Simulation summary

r2SCAN run on gallia (010) (Pbcn), thickness t = 10.0 Å finished: ionization potential = 6.93 eV
HSEsol run on Cu3Sn (P6_3/mmc), Pt at the Sn position (Pt(Sn)), 1-in-6 replacement finished: density of states within about 0.4 eV of the Fermi level = 0.235 states/eV per atom
PBEsol run on Li18Th9As16Se2 (R3m), large pair separation (remark: doubtful) finished: interaction energy of the pair (negative for attraction) = 0.059 eV
LDA run on UNiGa5 (P4/mmm), neutral antisite Ni on the Ga sublattice (Ni(Ga)) (12-fold site), 28-atom cell, chemical potentials of the pure elements (remark: not the ground state; doubtful: it includes the strain energy of another functional's geometry) finished: formation energy = 0.55 eV
PBEsol run on Cs2AgAuTe2 (11-20) (P-6m2), thickness t = 9.5 Å finished: theoretical band gap = 1.50 eV
optPBE-vdW run on MgAu5Al2 (Cmmm) finished: volume = 17.4 Å³/atom
LDA run on Ti3CN2 (110) (Cmcm), thickness t = 8.0 Å finished: density of states within about 0.2 eV of the Fermi level = 0.295 states/eV per atom
LDA run on Ba4Mg3Cd (Im-3m) finished: theoretical band gap = 0.00 eV
r2SCAN run on Sc6ZrSe8 (I4/mmm), neutral Se vacancy (6-fold site), 30-atom cell, from the pure elements (remark: doubtful) finished: formation energy = 4.06 eV
HSE06 run on Ca6Sn2NF (I4/mmm), Ge at the Sn position (Ge(Sn)), 1-in-6 replacement finished: theoretical widest gap near the Fermi level = 0.633 eV, theoretical gap between filled and empty levels = 0.633 eV
LDA run on TiNbSi (10-10) (P-62m), thickness t = 17.6 Å finished: theoretical band gap = 0.00 eV
HSE12s run on SbSeCl (P2_1/m) finished: theoretical band gap = 1.35 eV
PBEsol run on Ca2Fe2Ge2N (C2/m), O at the N position (O(N)), 1-in-4 replacement finished: substitution energy = -1.46 eV
HSE06 run on HfMoAs (P31m), neutral H interstitial (H(i)), 27-atom cell, chemical potentials of the pure elements (remark: doubtful: it includes the strain energy of another functional's geometry) finished: formation energy = -0.16 eV
HISS run on SrCu (Pnma) finished: density of states within about 0.4 eV of the Fermi level = 0.474 states/eV per atom
rVV10 run on Hf2PSe2 (R-3m), two-dimensional structure, 3 monolayers finished: cleavage energy = 0.48 J/m2
TM run on Mg2Zr4CN (P-3m1), neutral N vacancy, 32-atom cell, from the pure elements (remark: doubtful: it includes the strain energy of another functional's geometry) finished: formation energy = 4.10 eV
HSE06 run on Sr2SiGeH12 (R-3m) finished: volume = 10.1 Å³/atom
HSE12s run on Pd3CuGa2 (010) (Ibam), thickness t = 13.1 Å (remark: doubtful: it includes the strain energy of another functional's geometry) finished: surface energy = 1.08 J/m2
PET-OMat-S (machine-learned potential) run on Ni3Cu5 (Cmmm) finished: bulk modulus = 167 GPa
r2SCAN run on Sc3NiAl5 (P31m), neutral Al vacancy (V(Al)) (9-fold site), periodic cell with 27 atoms finished: density of states within about 0.4 eV of the Fermi level = 0.418 states/eV per atom
r2SCAN run on Ta5C2N3 (P-6m2), neutral N vacancy (V(N)) (site 2 of 2), periodic cell with 40 atoms finished: mean outward shift of the defect site's first shell of neighbours = 0.023 Å, largest shift of a host atom = 0.023 Å
HSE06 run on La2PdZn (010) (P2_1/m), thickness t = 9.2 Å finished: theoretical band gap = 0.00 eV
r2SCAN+SOC run on MoSn3S4Te4 (Cm), neutral native Mo interstitial (Mo(i)), periodic cell with 24 atoms finished: density of states within about 0.4 eV of the Fermi level = 0.334 states/eV per atom